crystal  system  method  remark  result
*HCN → *CH + *N on t-WSi2(112) (tetragonal phase, Si-terminated)  -  r2SCAN+rVV10//rev-vdW-DF2  not checked against measurements; the surface itself rearranges  reaction energy (each species adsorbed separately) -1.05 eV
surface reaction SiHF3_ads → SiF3_ads + H_ads on NiSi(010) terminated by both Ni and Si atoms (axis convention b < a < c)  -  RPBE//rev-vdW-DF2  not checked against measurements  reaction energy (each species adsorbed separately) -0.70 eV
clean Ru(10-10) surface  etch step ClF3(g) → Cl (on 2 Ru) + F (on 1 Ru) + 2 F (each on 2 Ru) (ClF3 breaking its Cl-F bond), 0.92 nm² surface cell  r2SCAN+rVV10  not checked against measurements; r2SCAN+rVV10's magnetism here may be an artefact  reaction energy (from the separated reactants to the product) -10.49 eV
CH3CHCH_ad → CH3CCH_ad + H_ad on TiSi2(021) (C49 phase, Si termination, axes b > c > a)  -  optB88-vdW//rev-vdW-DF2  not checked against measurements  reaction energy (each species adsorbed separately) 0.30 eV